Formula & System & Method & Result \\
\hline
third transition state in the aqueous cleavage of the Ga-As bond of Ga(OH)2(H2O)-AsH2 (a cluster model of GaAs) by acetic acid & 3 further explicit waters, etchant at 1 mol/L, a path on which the metal first binds the new group; at this point: Ga-As breaks & B3LYP-D4/C-PCM & distance between the central Ga and the leaving As 3.193 Å; absolute value of the imaginary frequency 34 1/cm \\
second transition state in the aqueous cleavage of the Ga-As bond of Ga(OH)2(H2O)-AsH2 (a cluster model of GaAs) by acid hydrolysis with H3O⁺ & 2 further explicit waters, etchant at 1 mol/L, hydrolysis; at this point: Ga-As breaks & B3LYP-D4/C-PCM & distance between the central Ga and the leaving As 3.581 Å; absolute value of the imaginary frequency 46 1/cm \\
intermediate in the aqueous oxidation of the Ga-As bond of Ga(OH)2(H2O)-AsH2 (a cluster model of GaAs) by H2O2 & 1 further explicit water, etchant at 1 mol/L, multistep oxidation; at this point: with the bond whole and no new group other than water on the metal after the oxidant has split & B3LYP-D4/C-PCM & distance between the central Ga and the leaving As 2.529 Å \\
1st TS of Ga-As scission in GaAs wet etching (etchant HCl, water solvent, cluster model Ga(OH)2(H2O)-AsH2) & 3 further explicit waters, etchant at 1 mol/L, its parts already together, direct path with no adduct; at this point: H transfer & B3LYP-D4/C-PCM & distance between the central Ga and the leaving As 2.432 Å; absolute value of the imaginary frequency 378 1/cm \\
the intermediate in the aqueous cleavage of the Ga-As bond of Ga(OH)2(H2O)-AsH2 (a cluster model of GaAs) by OH⁻ & 1 further explicit water, etchant at 1 mol/L, hydrolysis; at this point: with the bond broken and no new group other than water on the metal & B3LYP-D4/C-PCM & distance between the central Ga and the leaving As 4.306 Å \\
second intermediate in the aqueous cleavage of the Ga-As bond of Ga(OH)2(H2O)-AsH2 (a cluster model of GaAs) by acetic acid & 3 further explicit waters, etchant at 1 mol/L, a path on which the metal first binds the new group; at this point: with the bond whole and a new group other than water on the metal & B3LYP-D4/C-PCM & distance between the central Ga and the leaving As 2.823 Å \\
the second intermediate in the aqueous cleavage of the Ga-As bond of GaCl2(H2O)-AsH2 (a cluster model of GaAs) by HCl & 3 further explicit waters, etchant at 1 mol/L, its parts already together, a path on which the metal first binds the new group; at this point: with the bond whole and a new group other than water on the metal & B3LYP-D4/C-PCM & distance between the central Ga and the leaving As 2.466 Å \\
TS2 for cleavage of the Ga–As bond of the GaAs model cluster GaCl2(H2O)-AsH2 by HCl in water & 3 further explicit waters, etchant at 1 mol/L, its parts already together, a path on which the metal first binds the new group; at this point: H transfer & B3LYP-D4/C-PCM & distance between the central Ga and the leaving As 2.438 Å; absolute value of the imaginary frequency 820 1/cm \\